First-principles data

We ran B2GP-PLYP-D3(BJ)//ωB97X-D3(BJ) on the gas-phase DEA reaction CHBrI2 + e⁻ → CBrI2 + H⁻ (remark: not checked against measurements) and found that its thermochemical threshold energy at 0 K is 3.31 eV.
We ran B2GP-PLYP-D3(BJ)//ωB97X-D3(BJ) on e + SiOCl(OH) → Cl + SiO(OH)+ + 2e (dissociative ionization, gas phase) (remark: not checked against measurements) and found that its thermochemical threshold energy at 0 K is 13.51 eV.
We ran PBE0-D3(BJ)//ωB97X-D3(BJ) on the gas-phase dissociative ionization e⁻ + Co(CO)(NO)(NCMe) → Co(CO)(NCMe) + NO⁺ + 2 e⁻ (NCMe: acetonitrile) (remark: not checked against measurements; the double hybrid and the other functionals disagree) and found that its thermochemical threshold energy at 0 K is 11.27 eV.
We ran ωB97M-V//ωB97X-D3(BJ) on the gas-phase dissociative ionization e⁻ + AlCl(NEtMe) → Al(NEtMe)⁺ + Cl + 2 e⁻ (remark: not checked against measurements) and found that its thermochemical threshold energy at 0 K is 10.81 eV.
We ran B2GP-PLYP-D3(BJ)//ωB97X-D3(BJ) on the gas-phase dissociative ionization e⁻ + BCl(NMe3) → BCl + NMe3⁺ + 2 e⁻ (remark: not checked against measurements) and found that its thermochemical threshold energy at 0 K is 8.26 eV.
When the gas-phase dissociative electron attachment e⁻ + HONO → NO2⁻ + H (parent molecule: nitrous acid) is calculated with ωB97M-V//ωB97X-D3(BJ) (remark: not checked against measurements), the thermochemical threshold energy at 0 K is 1.08 eV.
When the gas-phase DEA reaction BClBr2 + e⁻ → BClBr + Br⁻ is calculated with PBE0-D3(BJ)//ωB97X-D3(BJ) (remark: not checked against measurements), the thermochemical threshold energy at 0 K is 0.95 eV.
We ran r2SCAN-D4//ωB97X-D3(BJ) on F⁻ formation from gaseous HfF2Cl by electron-induced ion-pair dissociation, leaving HfFCl⁺ (remark: not checked against measurements) and found that its thermochemical threshold energy at 0 K is 11.11 eV.
When the gas-phase ion-pair formation e⁻ + SnEtCl → SnCl⁻ + C2H5⁺ + e⁻ is calculated with ωB97M-V//ωB97X-D3(BJ) (remark: not checked against measurements), the thermochemical threshold energy at 0 K is 8.84 eV.
When the gas-phase dissociative electron attachment e⁻ + GeF4(SMe2) → GeF4⁻ + Me2S is calculated with PBE0-D3(BJ)//ωB97X-D3(BJ) (remark: not checked against measurements), the thermochemical threshold energy at 0 K is -0.98 eV.
We ran B2GP-PLYP-D3(BJ)//ωB97X-D3(BJ) on the dissociative attachment process e + MgH(NH2) → H + Mg(NH2)⁻ in the gas phase (remark: not checked against measurements) and found that its thermochemical threshold energy at 0 K is 1.92 eV.
We ran PBE0-D3(BJ)//ωB97X-D3(BJ) on the gas-phase dissociative electron attachment e⁻ + SiMe2(NHMe) → SiMe2⁻ + NHMe (remark: not checked against measurements) and found that its thermochemical threshold energy at 0 K is 2.68 eV.
When e + SiH(NCO) → H + Si(NCO)+ + 2e (dissociative ionization, gas phase) is calculated with CCSD(T)//ωB97X-D3(BJ) (remark: not checked against measurements), the thermochemical threshold energy at 0 K is 10.02 eV.
We ran r2SCAN-D4//ωB97X-D3(BJ) on the gas-phase dissociative electron attachment e⁻ + RuCpH(CO) → RuCp(CO)⁻ + H (remark: not checked against measurements) and found that its thermochemical threshold energy at 0 K is 1.65 eV.
When the gas-phase dissociative electron attachment e⁻ + Si(nBu)F3 → Si(nBu)F2⁻ + F is calculated with B2GP-PLYP-D3(BJ)//ωB97X-D3(BJ) (remark: not checked against measurements), the thermochemical threshold energy at 0 K is 5.46 eV.
When I⁻ formation from gaseous GeI3 by electron-induced ion-pair dissociation, leaving GeI2⁺ is calculated with B2GP-PLYP-D3(BJ)//ωB97X-D3(BJ) (remark: not checked against measurements), the thermochemical threshold energy at 0 K is 7.07 eV.
When the gas-phase dissociative ionization e⁻ + YCl2(OiPr) → YCl2 + OiPr⁺ (rearranged) + 2 e⁻ is calculated with PBE0-D3(BJ)//ωB97X-D3(BJ) (remark: not checked against measurements), the thermochemical threshold energy at 0 K is 10.59 eV.
We ran B2GP-PLYP-D3(BJ)//ωB97X-D3(BJ) on the gas-phase dissociative electron attachment e⁻ + GaCl(OH2) → GaCl⁻ + H2O (remark: not checked against measurements) and found that its thermochemical threshold energy at 0 K is 0.12 eV.
We ran B2GP-PLYP-D3(BJ)//ωB97X-D3(BJ) on the gas-phase dissociative electron attachment e⁻ + SbH2Me → SbH2 + CH3⁻ (remark: not checked against measurements) and found that its thermochemical threshold energy at 0 K is 2.37 eV.
We ran B2GP-PLYP-D3(BJ)//ωB97X-D3(BJ) on the gas-phase dissociative ionization e⁻ + GeMe3(OiPr) → GeMe3⁺ + OiPr + 2 e⁻ (remark: not checked against measurements) and found that its thermochemical threshold energy at 0 K is 10.40 eV.
When the gas-phase ion-pair formation e⁻ + GeMeF → GeF⁺ + CH3⁻ + e⁻ is calculated with CCSD(T)//ωB97X-D3(BJ) (remark: not checked against measurements), the thermochemical threshold energy at 0 K is 10.23 eV.
We ran r2SCAN-D4//ωB97X-D3(BJ) on the gas-phase ion-pair formation e⁻ + CuCp(CO) → Cu(CO)⁺ + Cp⁻ + e⁻ (remark: not checked against measurements) and found that its thermochemical threshold energy at 0 K is 9.27 eV.
We ran r2SCAN-D4//ωB97X-D3(BJ) on the reaction GeF2(NH2)(g) + e⁻ → GeF2⁺(g) + NH2(g) + 2e⁻ (remark: not checked against measurements) and found that its thermochemical threshold energy at 0 K is 12.81 eV.
When the gas-phase dissociative ionization e⁻ + YMe → Y⁺ + CH3 + 2 e⁻ is calculated with r2SCAN-D4//ωB97X-D3(BJ) (remark: not checked against measurements; a ground state's spin is unsure), the thermochemical threshold energy at 0 K is 8.64 eV.
When the gas-phase ion-pair formation e⁻ + Rh(MeCp) → Rh⁺ + MeCp⁻ + e⁻ is calculated with PBE0-D3(BJ)//ωB97X-D3(BJ) (remark: not checked against measurements; an atom's spin-orbit lowering may be too small), the thermochemical threshold energy at 0 K is 8.95 eV.
We ran B2GP-PLYP-D3(BJ)//ωB97X-D3(BJ) on the dissociative attachment process e + WCl5(SH) → Cl + WCl4(SH)⁻ in the gas phase (remark: not checked against measurements) and found that its thermochemical threshold energy at 0 K is -1.06 eV.
We ran B2GP-PLYP-D3(BJ)//ωB97X-D3(BJ) on the gas-phase dissociative ionization e⁻ + Ta(SiMe3)F4 → Ta(SiMe3)F3 + F⁺ + 2 e⁻ (remark: not checked against measurements) and found that its thermochemical threshold energy at 0 K is 23.52 eV.
When the dissociative attachment process e + AlClBr → Br + AlCl⁻ in the gas phase is calculated with PBE0-D3(BJ)//ωB97X-D3(BJ) (remark: not checked against measurements), the thermochemical threshold energy at 0 K is 2.20 eV.
When the gas-phase dissociative electron attachment e⁻ + SiH3SiH → Si(SiH3)⁻ + H is calculated with r2SCAN-D4//ωB97X-D3(BJ) (remark: not checked against measurements), the thermochemical threshold energy at 0 K is 1.11 eV.
When the dissociative attachment process e + WH2Cl3 → H + WHCl3⁻ in the gas phase is calculated with r2SCAN-D4//ωB97X-D3(BJ) (remark: not checked against measurements; a structure keeps a stray imaginary mode), the thermochemical threshold energy at 0 K is 0.49 eV.
We ran PBE0-D3(BJ)//ωB97X-D3(BJ) on the gas-phase dissociative electron attachment e⁻ + WCp(CO)(NO) → WCp(NO)⁻ + CO (remark: not checked against measurements; a ground state's spin is unsure) and found that its thermochemical threshold energy at 0 K is 1.25 eV.
When e + InHI2 → I + InHI+ + 2e (dissociative ionization, gas phase) is calculated with r2SCAN-D4//ωB97X-D3(BJ) (remark: not checked against measurements), the thermochemical threshold energy at 0 K is 9.91 eV.